Calculated properties

Q: What does DFT (PBEsol) give for a vanadium-on-Mo substitution in Mo<sub>2</sub>Ta<sub>3</sub> (space group I4/mmm) (site fraction 1/10)?
A: The ΔE<sub>sub</sub> is 0.5 eV.

Task: estimate the DFT (PBEsol) result for a Cl-on-C substitution (next to 3 Hf and 3 Zr) in Zr<sub>2</sub>Hf<sub>3</sub>C<sub>2</sub>N<sub>3</sub> (space group Cm) (site fraction 1/6).
Answer: ΔE<sub>sub</sub> 1.5 eV

Task: estimate the hybrid DFT (HSE06) result for a La-on-Y substitution in RuY<sub>3</sub>Mg<sub>7</sub> (space group P6<sub>3</sub>/mmc) (site fraction 1/12).
Answer: ΔE<sub>sub</sub> 0.1 eV

Task: estimate the vdW-DF3-opt2 result for Sn substituting for In (site 1 of 2) in In2AlAs3 (space group P63mc) (1 in 16) (remark: doubtful: it includes the strain energy of another functional's geometry).
Answer: ΔE<sub>sub</sub> 0.6 eV

Q: What does DFT (r2SCAN) give for Sc substituting for Y in Y2Zn2In (space group P4/mbm) (1 in 12)?
A: The ΔE<sub>sub</sub> is 0.3 eV.

Q: What does DFT (r2SCAN) give for a Ru-on-Ta substitution in Ta<sub>2</sub>Si (space group I4/mcm) (site fraction 1/16)?
A: The ΔE<sub>sub</sub> is 0.4 eV.

Q: What does r2SCAN+rVV10 give for Sb substituting for Ge in Sn4GeSe5 (space group I4) (1 in 4) (remark: doubtful)?
A: The ΔE<sub>sub</sub> is 0.6 eV.

Q: What does DFT (r2SCAN) give for a Sb-on-Bi substitution (site 1 of 3) in Bi<sub>3</sub>AgS<sub>5</sub> (space group C2/m) (site fraction 1/18)?
A: The ΔE<sub>sub</sub> is 0.4 eV.

Task: estimate the BEEF-vdW result for a P-on-S substitution in ZnY<sub>6</sub>Te<sub>3</sub>S<sub>2</sub> (space group C2/m) (site fraction 1/6) (remark: doubtful: it includes the strain energy of another functional's geometry).
Answer: ΔE<sub>sub</sub> 0.6 eV

Task: estimate the vdW-DF result for I substituting for Te (next to 1 As and 2 Sb) in SbAsTe3 (space group Pnma) (1 in 24) (remark: doubtful: it includes the strain energy of another functional's geometry).
Answer: ΔE<sub>sub</sub> -0.5 eV

Q: What does DFT (r2SCAN) give for an As-on-Sb substitution (4-fold site) in Ni<sub>4</sub>La<sub>2</sub>GeSb<sub>3</sub> (space group P-4m2) (site fraction 1/12)?
A: The ΔE<sub>sub</sub> is -0.6 eV.

Task: estimate the MACE-MPA-0 (machine-learned potential) result for In substituting for Zn (site 3 of 3) in Zn7Al (space group P-6m2) (1 in 21).
Answer: ΔE<sub>sub</sub> 0.6 eV